titanium-doped R3m InGaZnO4 with a dopant concentration of 3.1×10²¹ cm⁻³ (25% of the zinc sites), periodically doped crystal, Ga and Zn segregated by layer, neutral dopants, cell held at the pristine r2SCAN size and shape, no spin-orbit interaction / r²SCAN (remark: not checked against measurements; dopant states pin the Fermi level, so the carrier count is an estimate; the valence band edge is ill-defined) / mean energy of the second-lowest majority-spin Ti d level in the conduction band (above the valence band edge): 5.24 eV / bottom of the second-lowest majority-spin Ti d level in the conduction band (above the valence band edge): 4.80 eV / top of the second-lowest majority-spin Ti d level in the conduction band (above the valence band edge): 6.41 eV / filling of the second-lowest majority-spin Ti d level in the conduction band: 0.0 % / share on Ti of the second-lowest majority-spin Ti d level in the conduction band: 60 %